Calculated properties

Crystal	System	Functional	Remark	Thermochemical reaction threshold ΔE(0 K) [eV]
gas-phase dissociative ionization e⁻ + CF3COMe → CF3CO + CH3⁺ + 2 e⁻	parent molecule: 1,1,1-trifluoroacetone	PBE0-D3(BJ)//ωB97X-D3(BJ)	-	13.75
gas-phase electron-impact dissociative ionization AsF2Br + e⁻ → Br⁺ + AsF2 + 2e⁻	-	ωB97M-V//ωB97X-D3(BJ)	not checked against measurements	14.48
process IrF(g) + e⁻ → Ir(g) + F⁺(g) + 2e⁻	-	r2SCAN-D4//ωB97X-D3(BJ)	not checked against measurements; includes a large, rough spin-orbit shift	21.84
gas-phase dissociative ionization e⁻ + Ta(SiMe3)F4 → Ta(SiMe3)F3 + F⁺ + 2 e⁻	-	r2SCAN-D4//ωB97X-D3(BJ)	not checked against measurements	23.73
the gas-phase ion-pair formation e⁻ + GaBr3(C2H4) → GaBr3⁻ + C2H4⁺ + e⁻	-	ωB97M-V//ωB97X-D3(BJ)	not checked against measurements	8.61
gas-phase dissociative electron attachment e⁻ + TMCTS → C3H13O4Si4⁻ (SMILES C[SiH]1O[SiH]O[SiH](C)O[SiH](C)O1) + CH3	parent molecule: 2,4,6,8-tetramethylcyclotetrasiloxane	ωB97M-V//ωB97X-D3(BJ)	not checked against measurements	2.42
gas-phase DEA reaction Al(O)H + e⁻ → AlH⁻ + O	-	r2SCAN-D4//ωB97X-D3(BJ)	not checked against measurements	5.00
gas-phase dissociative ionization e⁻ + APTES → Si(OEt)3 + NH2CH2CH2CH2⁺ (rearranged) + 2 e⁻	parent molecule: (3-aminopropyl)triethoxysilane	r2SCAN-D4//ωB97X-D3(BJ)	not checked against measurements	9.65
electron-impact dissociative attachment of ZnCl2(AsH3) gas forming ZnCl(AsH3) and Cl⁻	-	PBE0-D3(BJ)//ωB97X-D3(BJ)	not checked against measurements	0.92
the gas-phase dissociative electron attachment e⁻ + GeMe3(NCO) → GeMe2(NCO) + CH3⁻	-	B2GP-PLYP-D3(BJ)//ωB97X-D3(BJ)	not checked against measurements	3.43
the gas-phase dissociative electron attachment e⁻ + AlMe2(NMe2) → AlMe(NMe2) + CH3⁻	-	r2SCAN-D4//ωB97X-D3(BJ)	not checked against measurements	3.41
gas-phase dissociative ionization e⁻ + W(NtBu)2(NMe2) → W(NtBu)(NMe2)⁺ + NtBu + 2 e⁻	-	r2SCAN-D4//ωB97X-D3(BJ)	not checked against measurements; a ground state's spin is unsure	11.79
the gas-phase dissociative electron attachment e⁻ + BHMe2 → BHMe + CH3⁻	-	PBE0-D3(BJ)//ωB97X-D3(BJ)	not checked against measurements	4.43
gas-phase dissociative ionization e⁻ + AlMe3(C2H4) → AlMe2(C2H4) + CH3⁺ + 2 e⁻	-	r2SCAN-D4//ωB97X-D3(BJ)	not checked against measurements	12.48
gas-phase DEA reaction TaO2(OH) + e⁻ → TaO(OH)⁻ + O	-	ωB97M-V//ωB97X-D3(BJ)	not checked against measurements	5.34
gas-phase dissociative electron attachment e⁻ + WO2(OMe) → WO(OMe) + O⁻	-	CCSD(T)//ωB97X-D3(BJ)	not checked against measurements	5.84
the gas-phase ion-pair formation e⁻ + Se(SiH3)Cl → SeCl⁻ + SiH3⁺ + e⁻	-	CCSD(T)//ωB97X-D3(BJ)	not checked against measurements	8.64
the gas-phase ion-pair formation e⁻ + GaF2 → GaF⁺ + F⁻ + e⁻	-	r2SCAN-D4//ωB97X-D3(BJ)	not checked against measurements	10.29
gas-phase dissociative electron attachment e⁻ + LiCp → Li + Cp⁻	-	r2SCAN-D4//ωB97X-D3(BJ)	not checked against measurements	1.78
dissociative (e,2e) ionization of gas-phase As(OH)3 to OH⁺ and neutral As(OH)2	-	CCSD(T)//ωB97X-D3(BJ)	not checked against measurements	16.89
the gas-phase dissociative ionization e⁻ + CoOF2 → CoF2 + O⁺ + 2 e⁻	-	PBE0-D3(BJ)//ωB97X-D3(BJ)	not checked against measurements	15.51
dissociative electron attachment to gas-phase Ni(CO)3(N2) producing Ni(CO)2(N2)⁻ and CO	-	r2SCAN-D4//ωB97X-D3(BJ)	not checked against measurements; the double hybrid and the other functionals disagree	0.05
the gas-phase ion-pair formation e⁻ + RhCp(NMe3) → RhCp⁻ + NMe3⁺ + e⁻	-	B2GP-PLYP-D3(BJ)//ωB97X-D3(BJ)	not checked against measurements	8.35
polar dissociation of an isolated CrO2(NH2)2 molecule to CrO2(NH2)⁻ and NH2⁺ by electron impact	-	B2GP-PLYP-D3(BJ)//ωB97X-D3(BJ)	not checked against measurements; the double hybrid and the other functionals disagree; a structure keeps a stray imaginary mode	13.12